compound	symmetry	system	functional	remark	result
jeppeite (K₂Ti₆O₁₃)	-	(010) face, K₂Ti₆O₁₃ termination above K₂Ti₆O₁₃, from the bulk band edges	DFT (r2SCAN)	-	valence band maximum below the vacuum level 6.46 eV
Be₂SnGeP₄	#82	Li substituting for Be, 2c (0, 0.5, 0.25)	r2SCAN with HSE06 band edges	-	(-1/0) thermodynamic transition level above the valence band edge 0.04 eV; (-1/0) thermodynamic transition level below the conduction band edge 1.59 eV
palladium fluoride PdF₄	#43	F vacancy, Wyckoff position 16b at (0.11, 0.09, 0.78)	DD-RSH-CAM	-	(0/+1) thermodynamic transition level above the valence band edge 0.44 eV; (0/+1) thermodynamic transition level below the conduction band edge 5.08 eV; (-1/0) thermodynamic transition level above the valence band edge 5.27 eV; (-1/0) thermodynamic transition level below the conduction band edge 0.25 eV
SrGa2O4	P21/c	N on O's site, site 4e at 0.45 0.14 0.47	hybrid DFT (HSE06)	-	(+2/+3) thermodynamic transition level above the valence band edge 0.52 eV; (+2/+3) thermodynamic transition level below the conduction band edge 4.05 eV; (+1/+2) thermodynamic transition level above the valence band edge 1.42 eV; (+1/+2) thermodynamic transition level below the conduction band edge 3.15 eV; (0/+1) thermodynamic transition level above the valence band edge 2.22 eV; (0/+1) thermodynamic transition level below the conduction band edge 2.35 eV
orthorhombic SiSe₂	-	F substituting for Se, under the most favorable growth conditions for the defect	r2SCAN+rVV10 with HSE06 band edges	-	energy of formation for net charge +1 with the electron chemical potential at the VBM 0.58 eV; energy of formation for net charge 0 with the electron chemical potential at the VBM 1.73 eV; energy of formation for net charge -1 with the electron chemical potential at the VBM 3.54 eV
LaScRh2Ga2	P-3m1	(0001) surface, ending in La over Ga and, on the other side, ending in Ga over Rh	DFT (r2SCAN)	-	average surface formation energy 1.32 J m⁻²; tensile surface stress averaged over both faces and all in-plane directions 0.2 N/m
KSnO(PO4)	Pna21	interstitial K	DD-RSH-CAM	further charges may be stable	(0/+1) thermodynamic transition level above the valence band edge 6.97 eV; (0/+1) thermodynamic transition level below the conduction band edge 0.83 eV
beta-Si₃N₄	-	defect pair of P substituting for Si and an O interstitial	DFT (r2SCAN)	the host may rearrange around P_Si–O_i(-3)	metastable (-3/-2) thermodynamic transition level above the valence band edge 3.24 eV
Cu2SiS3	Cmc21	interstitial Si	r2SCAN with HSE06 band edges	-	emission FWHM at room temperature for hole capture in charge state -1 0.28 eV
Sr2MgAs2	Cmc21	interstitial H, in the growth that favours it most	r2SCAN+rVV10 with HSE06 band edges	-	energy of formation for net charge +1 with the electron chemical potential at the VBM 0.52 eV; energy of formation for net charge -1 with the electron chemical potential at the VBM 2.17 eV
TlAgTeO₃	#45	-	r2SCAN+rVV10	-	χ (monolayer) 2.31 eV; overall nucleus-to-nucleus thickness of the 2D sheet 4.57 angstrom; bulk layer spacing d 7.44 angstrom; shortest interatomic distance between layers 3.00 angstrom
YCuAs2	P4/nmm	(001) surface, ending in half a plane of As over Y	DFT (r2SCAN)	-	surface energy γ 1.04 J m⁻²
CsAgCl2	Cmcm	V on Ag's site	r2SCAN+rVV10 with HSE06 band edges	-	300 K emission peak width (FWHM) for capture of a CBM electron by the +2 charge state 0.51 eV
AgIn(SO₄)₂	#12	interstitial Ag, under the most favorable growth conditions for the defect	r2SCAN with HSE06 band edges	-	energy of formation for net charge +1 with the electron chemical potential at the VBM -0.73 eV; energy of formation for net charge -1 with the electron chemical potential at the VBM 5.33 eV
Sr3In2P4	Pnnm	neutral P vacancy, site 4g at 0.24 0.57 0, P-rich	r2SCAN+rVV10	-	formation energy 2.21 eV
Cu(O₂)F₃	#10	(001) face, O termination above O, from the bulk band edges	r2SCAN+rVV10	-	valence band maximum below the vacuum level 7.12 eV